Crystal; Space group; Case; Method; Remark; Result
gas-phase dissociation SnMe2I2 → SnMe2I + I; -; -; r2SCAN-D4//ωB97X-D3(BJ); not checked against measurements; 0 K bond dissociation energy 2.74 eV
TiF4(ads) on clean Cu(111); -; coverage 1.14 × 10¹⁴ cm⁻², molecular state; r2SCAN+rVV10; this method missed its lab check; E_ad (negative values indicate attraction to the surface) -0.39 eV
CCH2OH adsorbed on Co(0001); -; -; rev-vdW-DF2; this method missed its lab check; formation energy relative to CH4(g), H2O(g) and H2(g) 2.24 eV
F_O in a-InGaZnO4; -; O site originally coordinated by Ga (1.81 Å), Zn (2.00 Å) and In (2.10 Å), E_F at the CBM, referenced to ½F2 and ½O2; HSE06 hybrid DFT; "a learned potential made the glass; not checked against measurements; one site in one model"; defect formation energy, q = +1 -0.84 eV
gaseous hfac; -; name: the neutral radical of the hexafluoroacetylacetonato ligand; B2GP-PLYP-D3(BJ)//ωB97X-D3(BJ); not checked against measurements; "vertical ionization energy 11.45 eV; EA_vert 3.85 eV"
WOCl4/(2×2)-O/Ir(111) with a quarter monolayer of fcc-site O; -; coverage 0.98 per nm², reacted: split into WOCl3 (on Ir and O) and Cl (on Ir), 1 W-Cl bond opened; vdW-DF2; "not checked against measurements; other products may be lower"; reactive adsorption energy from the gas (negative if exothermic) -1.92 eV
hydroxylated α-cristobalite SiO2(101) with 4.9 single silanols per nm²; -; "reaction O-Ru(EtCp)* + H2O → O-Ru(OH)* + EtCpH (co-reactant's ligand exchange; following O-H* + Ru(EtCp)(dmpd) → O-Ru(EtCp)* + Hdmpd; the grafted Ru is bonded to one O and one OH of the surface; dmpd = 2,4-dimethylpentadienyl), slab model with a 1.63 nm² lateral cell"; transition-state theory on ωB97M-V//r2SCAN+rVV10 with a CCSD(T) cluster correction; "r2SCAN+rVV10 missed its lab check on barriers; a lower path may exist; a spin crossing wasn't calculated; the products lie above the transition state"; "log10(k/s⁻¹) from the adsorbed state at 300 °C 0.7; log10(k/s⁻¹) from the adsorbed state at 400 °C 2.4"
Ru(0001)-supported Ni4 cluster; -; most stable 3D or vertical isomer; r2SCAN+rVV10; -; "shortest intracluster Ni–Ni distance 2.29 Å; shortest distance to a surface Ru atom 2.47 Å; net Bader charge of the cluster 0.22 e; Σm_Hirshfeld over the cluster atoms (spin only) 3.8 Bohr magnetons; cluster–support adhesion energy, E_adh (gas-phase cluster fixed in the adsorbed geometry as reference, positive for binding) 8.92 eV"
the gas-phase dissociative ionization e⁻ + ZnMeBr → ZnBr + CH3⁺ + 2 e⁻; -; -; PBE0-D3(BJ)//ωB97X-D3(BJ); not checked against measurements; thermochemical reaction threshold ΔE(0 K) 13.03 eV
3C-SiC; -; N(C)–V(C), 3C polytype, charge 0, spin 1/2, about Cs symmetry, nucleus: C with 4 Si at 1.87 to 2.02 Å, 3.43 Å from the atom with the most spin, mean of 2 alike; DD-PBE0 on HSE06 geometries; -; "isotropic ¹³C hyperfine coupling constant 40.8 MHz; dipolar ¹³C hyperfine coupling constant T (A∥ = a_iso + 2T) 4.70 MHz; spin density integrated over the atom's Voronoi cell 0.050 electrons"
amorphous 1:1:2 indium-gallium-zinc oxide; -; O atom (neighbours Zn at 1.97 Å (which has 4 O), Zn at 2.00 Å (4 O), Zn at 2.01 Å (4 O), Zn at 2.03 Å (4 O)), no defects, quench #3; LAK ΔSCF on r2SCAN geometries; "not checked against measurements; a learned potential made the glass"; ΔE_B(O 1s) with respect to the pristine-film O average -0.28 eV
bare Mo(110) versus 4H-SiC(0001), with one H on each top Si atom; -; initial uptake of MoOCl4 with no inhibitor, p_precursor = 10 Pa; transition-state theory on rev-vdW-DF2//r2SCAN+rVV10 (no better than guessing on published processes); "this method missed its lab check on sticking probabilities; first steps on ideal surfaces, not a film's selectivity; this approach missed its lab check on selectivity; uptake on Mo(110) may be too high"; log10 of the uptake rate on Mo(110) over that on H-terminated SiC (250 °C) 16.7
ferroelectric Pca2_1 Hf0.5Zr0.5O2(111) film sandwiched between Ru(0001) electrodes under short-circuit conditions; -; 6 cation planes thick, ordered alloy, hcp Ru strained to fit the film, abrupt single-domain model, polarization counted from cubic fluorite, with Si in place of all the outermost cations at its top interface, polarized toward the top interface; LDA on r2SCAN+rVV10 geometries; "the same calculation in HSE06 missed its lab check; the film became distorted at an interface"; "Φ_n (P pointing away from the interface) 1.54 eV; φ_Bn at the interface where P points from the film into the electrode 1.94 eV; hole barrier Φ_h at the interface with negative bound polarization charge 2.32 eV; hole injection barrier at the electrode to which the polarization points 1.92 eV"
hexagonal La2O3; No. 164; Zn(La) defect, M_tot = 1 μ_B at q = -2, M_tot = 0 μ_B at q = -3; HSE06 hybrid DFT; "one charge is never the lowest (negative U); such values missed their lab check"; "structural relaxation energy of the q = -2 state from the atomic positions of the q = -3 state 1.57 eV; Huang–Rhys factor S for relaxation in charge state -2 from the geometry of charge state -3 56; effective phonon energy ħΩ in charge state -2, along the -2/-3 configuration coordinate 25 meV; structural relaxation energy of the q = -3 state from the atomic positions of the q = -2 state 1.33 eV; Huang–Rhys factor S for relaxation in charge state -3 from the geometry of charge state -2 61; effective phonon energy ħΩ in charge state -3, along the -2/-3 configuration coordinate 18 meV"
gas-phase dissociation Ru(NMe2)2 → Ru(NMe2) + NMe2; -; -; ωB97M-V//ωB97X-D3(BJ); not checked against measurements; 0 K bond dissociation energy 2.78 eV
diamond (C); -; Ru(C) defect, M_tot = 0 μ_B at q = 0, M_tot = 1 μ_B at q = -1; HSE06 hybrid DFT; -; "trap level E_t − E_v (0/1-) 4.91 eV; trap depth E_c − E_t (0/1-) 0.39 eV"